Simulation summary

crystal	symmetry	system	method	remark	result	experiment
Cu9ZnGa2	P4/mmm	neutral Zn-on-Cu antisite (site 1 of 4), 48-atom cell	SOGGA	-	density of states within about 0.4 eV of the Fermi level 0.291 states/eV per atom	-
Bi₂CdK₄	R-3m	(11-20) surface, 12.2 Å film	GGA-PBEsol	-	surface energy 0.24 J/m2	-
Heusler AlNi₂Sc	-	Co_Ni, 1 in 16	HSE06 hybrid DFT	-	substitution energy 0.85 eV	-
CuPdSc	Cmcm	(100) surface, 6.4 Å film	r2SCAN+D3(BJ)-ATM	-	work function 4.11 eV	-
kesterite-type copper zinc tin sulfide	-	Sc_Zn, 1 in 4	HSE06 hybrid DFT	doubtful: it includes the strain energy of another functional's geometry	substitution energy -1.12 eV	-
CuSO4	-	neutral O vacancy (2-fold site) in a sheet, 24-atom cell, from the pure elements	HSE06 hybrid DFT	doubtful: it includes the strain energy of another functional's geometry	defect formation energy 2.70 eV	-
BaAgBi	P63/mmc	(11-20) surface, 9.8 Å film	GGA-PBEsol	-	ionization energy 3.54 eV	-
monoclinic arsenic tritelluride	-	W_As (6-fold site), 1 in 12	optB86b-vdW	doubtful: it includes the strain energy of another functional's geometry	substitution energy 1.38 eV	-
Hf2TiNi	P4/mmm	Nb substituting for Hf, 1 in 16	PBEsol+DMFT	-	largest lasting moment of a d shell in the paramagnet 0.199 μB; largest instantaneous moment of a d shell 1.780 μB	-
SnCd₄S₅	I4/mmm	neutral V_Cd (site 1 of 2), 50-atom cell	GGA-PBEsol	-	density of states within about 0.4 eV of the Fermi level 0.125 states/eV per atom	-
CaMgLa2	P4/mmm	Sr substituting for Ca, 1 in 8	GGA-PBEsol	-	substitution energy 0.23 eV	-
Al₃CuPd₂	P-3m1	-	PET-OMat-S (machine-learned potential)	-	elastic constant C44 32.80 GPa; Poisson's ratio (Hill average) 0.376; longitudinal speed of sound in a polycrystal 5.188 km/s; transverse speed of sound in a polycrystal 2.310 km/s; elastic Debye temperature 320.9 K	-
HfTi2N2	Immm	(100) surface, 9.3 Å film	MACE-MPA-0 (machine-learned potential)	-	surface energy 2.53 J/m2	-
Fe4SiGe3	Im-3m	-	GGA-PBEsol	-	volume 11.4 Å³/atom	-
BiCa₂AsO₆	Cmc2₁	Zr_Bi, 1 in 4	r2SCAN meta-GGA	-	net spin moment of the cell 1 μB; largest spin moment on one atom 0.254 μB	-
GaMg₂	P6₃/mmc	Ca_Mg, 1 in 36	r2SCAN+D3(BJ)-ATM	-	density of states within about 0.4 eV of the Fermi level 0.355 states/eV per atom	-
Ag₂MgSiS₄	I-42m	neutral Ag_Mg, 32-atom cell, from the pure elements	PET-OMat-S+D3(BJ) (machine-learned potential)	-	defect formation energy 2.80 eV	-
Ni₇Sc₃B₂	C2/m	neutral V_Sc (16-fold site), 36-atom cell	HSE06 hybrid DFT	-	density of states within about 0.4 eV of the Fermi level 0.378 states/eV per atom	-
V₃Ba₂O₉	P2₁	-	SCAN+rVV10	doubtful: it includes the strain energy of another functional's geometry	energy of formation -3.05 eV/atom	-
Zn₃Cu₂	Fdd2	(100) surface, 8.7 Å film	r2SCAN meta-GGA	-	mean distance to the nearest neighbour 2.476 Å; distance between the film's outermost nuclei 7.090 Å; shortest distance between two atoms 2.464 Å	-
Ba3Ir4In4	I-42m	-	r2SCAN meta-GGA	-	lattice constant a 8.291 Å; lattice constant c 8.291 Å	-
cubic antiperovskite SnCa₃O	-	-	HSE06 hybrid DFT	-	onset of strong absorption (10 per μm) 0.630 eV; reflectance at 589 nm 33.48 %; refractive index at 589 nm 2.887; extinction coefficient at 589 nm 1.500; refractive index at 193 nm 1.195; extinction coefficient at 193 nm 1.685	-
ZnIr₂Y₃Mg₃	P31m	Ta_Y, 1 in 9	r2SCAN meta-GGA	-	lattice constant a 7.386 Å; lattice constant c 3.941 Å; mean distance from the doped site to its 11 nearest neighbours 3.003 Å; change in volume per atom -2.015 %	-
SnTlTi₆C₂	Fm-3m	-	GGA-PBEsol	-	bulk modulus 161 GPa	-
AlSiCN	P3m1	(11-20) surface, 6.2 Å film	HSE06 hybrid DFT	-	surface energy 2.61 J/m2	-
Cu₂LaSb₂S₂O₄	I4/mmm	neutral V_Sb, 44-atom cell, from the pure elements	rVV10	-	defect formation energy 2.72 eV	-
Co4Ga3Ge	P4/mmm	-	r2SCAN meta-GGA	doubtful: the average over energy may be far from the value at the Fermi level itself, and can even change the other way	spin polarisation near the Fermi level 20.94 %	-
TiTl₂O₃	Pnma	-	GGA-PBEsol	-	volume 19.6 Å³/atom	-
wurtzite magnesium telluride	-	Be_Mg, 12.5% Be	HSE06 hybrid DFT	-	calculated widest gap near the Fermi level 3.146 eV; calculated gap between filled and empty levels 3.146 eV	undoped MgTe (β, wurtzite, P63mc): band gap 3.49 eV (direct)
barium vanadium sulfide	-	(110) slab, about 11 Å thick, with O for the outermost S	GGA-PBEsol	-	net moment 0.10 μB/atom	-
Cu₄Pt₅Co	P4/mmm	-	MACE-MPA-0 (machine-learned potential)	without LO-TO splitting	top optical phonon 218 cm-1	-
BiSnCs	P6₃mc	(10-10) surface, 4.0 Å film	r2SCAN meta-GGA	-	calculated band gap 0.33 eV	-